{"compound": "Ti3VO8", "space_group": "Cm, monoclinic", "system": "biaxial ε_∥ = -1%, (001) plane", "method": "MACE-MPA-0+D3(BJ) (machine-learned potential)", "elastic strain energy [meV/atom]": 2.076, "average in-plane stress (σ_xx + σ_yy)/2 (tensile > 0) [GPa]": -2.776}
{"compound": "Ag2BiSbS4", "space_group": "C2/m, monoclinic", "method": "PET-OMat-S+D3(BJ) (machine-learned potential)", "ΔE_f [eV per atom]": -0.31}
{"compound": "Sc2InN3", "space_group": "Immm, orthorhombic", "method": "GLLB-SC", "calculated bandgap energy [eV]": 2.77}
{"compound": "lithium arsenide (Li3As)", "space_group": "P63/mmc, hexagonal", "method": "AM05", "remark": "doubtful: it includes the strain energy of another functional's geometry", "ΔE_f [eV per atom]": -0.67, "experimental value": "formation enthalpy = -340 kJ/mol"}
{"compound": "wurtzite zinc selenide", "method": "GW (G₀W₀@PBE)", "calculated bandgap energy [eV]": 2.42, "experimental value": "band gap = 2.8 eV (wurtzite)"}
{"compound": "ordered Ta0.5Nb0.5P", "space_group": "P3m1, trigonal", "method": "DFT (PBEsol)", "V/N [A^3/atom]": 18.8}
{"compound": "ZrTaWSi6", "space_group": "P2", "system": "-1.5% uniaxial strain along [010]", "method": "DFT (PBEsol)", "largest W–ligand distance in the first coordination shell [angstrom]": 2.837, "mean transverse strain ε_trans [%]": 0.286}
{"compound": "ordered Sc0.5In0.25Al0.25N", "space_group": "P2/m, monoclinic", "system": "biaxial ε_∥ = -1%, (010) plane", "method": "PET-OMAD-S (machine-learned potential)", "elastic strain energy [meV/atom]": 3.013, "average in-plane stress (σ_xx + σ_yy)/2 (tensile > 0) [GPa]": -4.482}
{"compound": "Nb2NAsO", "space_group": "P2/m, monoclinic", "system": "at 2 GPa", "method": "DFT (PBEsol)", "largest N–ligand distance in the first coordination shell [angstrom]": 2.038, "ΔV/V [%]": -1.516}
{"compound": "NbMoS3Se", "space_group": "P3m1, trigonal", "method": "GFN1-xTB (tight binding)", "D(E) averaged from about 0.2 eV below to about 0.2 eV above E_F [states/eV per atom]": 0.782}
{"compound": "chromium trioxide (CrO3)", "space_group": "Ama2, orthorhombic", "system": "(010) in-plane biaxial strain of +1.6%, no out-of-plane cell relaxation", "method": "PBE+D3(BJ)", "remark": "doubtful", "effective mass of electrons [m0]": 8.82}
{"compound": "hcp ruthenium", "space_group": "P63/mmc, hexagonal", "system": "biaxial ε_∥ = +0.5%, (0001) plane", "method": "EAM (force field)", "elastic strain energy [meV/atom]": 1.068, "average in-plane stress (σ_xx + σ_yy)/2 (tensile > 0) [GPa]": 2.083}